- pre-reaction complex of the gas-phase silylation CuCl + SiH₄ → Cu(SiH₃) + HCl, spin singlet: ωB97X-D3(BJ) H-Cl distance (bond that the reaction forms) 3.67 Å, H-Cl Mayer bond order (bond that the reaction forms) 0.00
- fcc Ir in Fm-3m, Ta migration by the vacancy mechanism, path: the lowest for long-range travel, on Ir's site, paired with a vacancy of Ir: r2SCAN meta-GGA (remark: a rival form or path lies close; the same calculation in PBEsol missed its lab check) lowest principal value of the saddle's elastic dipole less the ground state's orientation average (positive if it expands the crystal) -4.0 eV, middle principal value of the saddle's elastic dipole less the ground state's orientation average (positive if it expands the crystal) 7.2 eV, highest principal value of the saddle's elastic dipole less the ground state's orientation average (positive if it expands the crystal) 21.2 eV
- PdHg in P213, r2SCAN structure: LAK + Boltzmann transport with a constant mean free path (remark: the same calculation in r2SCAN missed its lab check) apparent carrier density from the size of the mean Hall coefficient at 295 K 3.51 ×10²² cm⁻³, Hall mobility at 295 K per nm of mean free path 1.33 cm²/(V s)
- the gas-phase dissociative ionization e⁻ + GaH(AsH3) → GaH⁺ + AsH3 + 2 e⁻: ωB97M-V//ωB97X-D3(BJ) (remark: not checked against measurements) thermochemical threshold energy at 0 K 8.60 eV
- aqueous cleavage of the As-O bond of As(OH)2-OAs(OH)2 (a cluster model of the native oxide of a III-V compound of As) by H2O2 (keeping its O-O bond), direct mechanism with no adduct intermediate, 3 additional explicit waters, etchant concentration 1 mol/L: ωB97M-V/C-PCM//B3LYP-D4 (remark: this method missed its lab check) Gibbs energy of the reactant complex relative to the separated reactants (25 °C) 14.6 kJ/mol, Gibbs energy of the transition state relative to the separated reactants (As-O forms, As-O breaks and H transfer, 25 °C) 85.7 kJ/mol, Gibbs energy of the product complex relative to the separated reactants (25 °C) 26.9 kJ/mol
- amorphous InGaZnO4 of low density (4.75 g/cm³), nearest metal to an H on metal at an O vacancy holding one H (charge -1; with two electrons trapped on metals): r2SCAN meta-GGA (remark: such values missed their lab check, which had only other elements; a learned potential made the glass; some sites may ionize in a larger cell; some sites aren't minima in HSE06; most sites are probably less stable than at charge +1) size of the quadrupole coupling C_Q of ¹¹⁵In (mean over 4 sites where that is In) 240 MHz, size of the quadrupole coupling C_Q of ¹¹⁵In (lowest of 4 sites where that is In) 86 MHz, size of the quadrupole coupling C_Q of ¹¹⁵In (highest of 4 sites where that is In) 418 MHz, scatter (1σ) of the size of the quadrupole coupling C_Q of ¹¹⁵In (over 4 sites where that is In) 156 MHz
- H interstitial in 1:2:1 (In:Ga:Zn) amorphous In-Ga-Zn oxide, charge +1, hydroxyl configuration, O coordinated to Ga at 1.87 Å and In at 2.13 Å, second-nearest O to H at 1.65 Å: r2SCAN meta-GGA (remark: a learned potential made the glass; this method's wavenumbers just missed their lab check) harmonic O-H stretch wavenumber 2995 cm-1, O-H bond length 1.001 Å, Bader charge of H 0.63 e
- the second transition state in the aqueous cleavage of the Ge-O bond of Ge(OH)3-OGe(OH)3 (a cluster model of GeO2) by Cl⁻, 3 further explicit waters, etchant at 1 mol/L, associative path; at this point: Ge-O breaks: ωB97M-V/SMD//B3LYP-D4 Ge-O Wiberg bond order (bond to the leaving group) 0.12, intrinsic atomic orbital charge on the central Ge 1.59 e, intrinsic atomic orbital charge on the leaving O -0.97 e
- polar orthorhombic (Pca21) HfO2, stress-free: HSE06 hybrid DFT lattice constant a 5.245 Å, lattice constant b 5.034 Å, lattice constant c 5.061 Å
- decomposition of surface-bound CH₃I to surface-bound CH₃ and iodine adatom on Ru(0001): r2SCAN+rVV10//rev-vdW-DF2 (remark: not checked against measurements) reaction energy (each species adsorbed separately) -2.18 eV
- bond-breaking step that turns adsorbed HCN into adsorbed CN plus hydrogen adatom on Ni/Si-terminated NiSi(111): r2SCAN+rVV10//rev-vdW-DF2 (remark: the same calculation in rev-vdW-DF2 missed its lab check) activation barrier from the adsorbed reactant 1.41 eV, energy of the transition state relative to the gas-phase reactant -1.00 eV
- splitting of SiH₃SiH₂SiH₂* into SiH₃SiH₂* and SiH₂* on the silicon-terminated (021) face of ZrSi₂ (c the shortest axis, b the longest): optB88-vdW//rev-vdW-DF2 (remark: the same calculation in rev-vdW-DF2 missed its lab check) activation barrier from the adsorbed reactant 0.72 eV